crystal  symmetry  case  theory  remark  result
rhodium thermal ALD on a Rh(111) substrate with [Rh(Cp)(cod)] as precursor and O2 and CH3OH as first and second co-reactants  -  doses: 10 Pa for 2 s then 100 Pa for 10 s then 100 Pa for 10 s, with 5 s purges, cod: 1,5-cyclooctadiene  a mean-field microkinetic model on optB88-vdW//rev-vdW-DF2 (worse than guessing on published processes)  this model missed its lab check; the model has no sink for the precursor's carbon, so any that stays limits growth  minimum ALD-window substrate temperature (50–400 °C scanned) 200 °C
MoOI adsorbed on the Mo (110) facet  -  -  detailed balance with unit sticking on rev-vdW-DF2  this method missed its lab check on binding energies  log10 k_des(200 °C) in s⁻¹ -50.2; log10 k_des(300 °C) in s⁻¹ -38.2; log10 k_des(400 °C) in s⁻¹ -29.8
amorphous In-Ga-Zn oxide (In:Ga:Zn = 3:2:1)  -  O atom (bonded to 2 Ga and 1 Zn; 3.42 Å from the defect) at an O vacancy holding one H (charge +1; as H on metal; the missing O was bonded to 2 In, 1 Ga and 1 Zn; nearest metals Ga at 1.9 Å, Zn at 2.5 Å, In at 2.7 Å, In at 3.1 Å and In at 3.6 Å)  HSE06 on r2SCAN geometries  such values missed their lab check; a learned potential made the glass  ¹⁷O quadrupolar coupling constant C_Q 3.26 MHz
SiI2 adsorbate on Mo5Si3(110), Si-terminated  -  -  rev-vdW-DF2  this method missed its lab check on binding energies  harmonic Gibbs free energy of adsorption at 10 Pa and 200 °C -1.44 eV; harmonic Gibbs free energy of adsorption at 10 Pa and 300 °C -1.17 eV; harmonic Gibbs free energy of adsorption at 10 Pa and 400 °C -0.90 eV
otherwise H-terminated 4H-SiC(000-1)  -  reaction SiH2Cl* + H* → SiH2* + HCl(g) (elimination from an adsorbed fragment; the group's Cl leaves with the other site's H, and its Si atom bonds to that site) at two neighbouring top atoms (C-SiH2Cl and C-H), cell area 0.98 nm²  r2SCAN+rVV10  its k-points omit Γ, so the gap may be too wide  calculated energy gap of the unreacted thin slab including surface states 3.24 eV; calculated E_gap (thin slab, incl. surface states, TS) 2.92 eV; calculated final-state band gap E_g of the thin slab (with surface states, without any gas-phase product) 3.22 eV
NaPd3H2  Cmmm  relaxed using the r2SCAN functional, c the shortest axis and b the longest  GGA-PBEsol  -  ballistic conductance per unit area across the (111) plane 0.597 ×10¹⁵ S/m²
zinc-blende SiGe  F-43m  interstitial F, an ordered alloy, charge -1  r2SCAN meta-GGA  -  Bader effective charge of an individual Si atom at a distance of 1.8 Å from the defect center 0.91 e; 3-atom average of the Si net atomic charge (Bader) at 2.5 Å from the defect center 0.44 e; 3-atom average of the Ge net atomic charge (Bader) at 2.7 Å from the defect center -0.33 e; 3-atom average of the Ge net atomic charge (Bader) at 2.9 Å from the defect center -0.30 e; Bader effective charge of an individual Ge atom at a distance of 4.4 Å from the defect center -0.31 e; 4-atom average of the Si net atomic charge (Bader) at 4.5 Å from the defect center 0.36 e
reaction AlH(Me-amd)* → Al(Me-amd)* + H* on Co(0001)  -  Me-amd: N,N'-dimethylacetamidinate  rev-vdW-DF2  this method missed its lab check  E_a from the adsorbed reactant 0.75 eV
alpha-Al2O3  R-3c  C on O's site, charge -2, no free-carrier scattering, 1e20 defects/cm³, averaged over directions  HSE06 (partly with r2SCAN force constants) + T-matrix and Boltzmann transport  the same calculation in r2SCAN missed its lab check on dopants that give free carriers; the defect's scattering is probably a little low; the change in the bonds probably reaches beyond the atoms calculated  lattice thermal conductivity κ_L at 200 K 57.4 W/(m K); lattice thermal conductivity κ_L at 400 K 23.1 W/(m K); lattice thermal conductivity κ_L at 600 K 15.2 W/(m K)
Fe on Mo's site beside a vacancy of S in free-standing monolayer 2H-MoS2  -  -  HSE06 hybrid DFT  the spin is unsure; may be a broken-symmetry spin state; such sites, shapes and spins missed their lab check  total spin magnetisation (q = -1) 1 μB
glassy InGaZnO4  -  O atom (bonded to 2 In and 1 Ga; 3.28 Å from the defect) at interstitial H (charge +1; as a hydroxyl; nearest metals Ga at 2.3 Å, In at 2.6 Å, Ga at 2.6 Å, Zn at 2.7 Å and Ga at 2.9 Å)  r2SCAN meta-GGA  such values missed their lab check; a learned potential made the glass  ¹⁷O quadrupolar coupling constant C_Q 6.16 MHz; asymmetry parameter of the nuclear quadrupole interaction 0.24
HfZrO4  Pc  Pd interstitial migration, an ordered alloy, path: the lowest for long-range travel along one line, charge +2  HSE06 hybrid DFT  a rival form or path lies close; not checked against measurements  minimum eigenvalue of ΔP_ij = P_ij(saddle) − ⟨P_ij(ground state)⟩, averaged over orientations, P being the elastic dipole tensor (positive for expansion) -10.4 eV; ΔP_2 (ΔP_1 ≤ ΔP_2 ≤ ΔP_3), principal values of the saddle-point elastic dipole minus the orientation-averaged ground-state dipole, positive = expansive 5.8 eV; ΔP_max, largest principal elastic dipole of the transition state after subtracting the orientation-averaged ground-state dipole (positive for dilatation of the crystal) 26.6 eV
bare wz-ZnO(10-10) surface  -  reaction HfCl3* → HfCl2* + Cl* (further dissociation; following HfCl4 → HfCl3* + Cl*; the grafted Hf is bonded to three O of the surface), 1.34 nm² supercell  rev-vdW-DF2//r2SCAN+rVV10  not checked against measurements  E_a 0.15 eV; reverse activation barrier E_a(rev) 0.52 eV
gas-phase reaction Hf(MeCp)(OtBu)3 → Hf(MeCp)(OH)(OtBu)2 + Me2C=CH2  -  -  ωB97M(2)//PBE0-D3(BJ)  not checked against measurements  one-step enthalpic barrier at 298 K 251.4 kJ mol⁻¹
isolated neutral Sc–Pt atom pair  -  vs. E_cm, classical scattering on the repulsive part of V(r), lowest state found  scalar-relativistic Hartree-Fock  not checked against measurements  momentum-transfer cross section at 100 eV 4.21 Å²; momentum-transfer cross section at 300 eV 2.71 Å²; momentum-transfer cross section at 1000 eV 1.54 Å²; momentum-transfer cross section at 3000 eV 0.820 Å²
Ru(cyclo-C(CHCH3)CHCHCHCHCH)* → Ru* + cyclo-C(CHCH3)CHCHCHCHCH* on Ru(10-11)  -  -  r2SCAN+rVV10//rev-vdW-DF2  this method puts whole depositions too far uphill  surface reaction energy ΔE, each adsorbate in its own cell -0.17 eV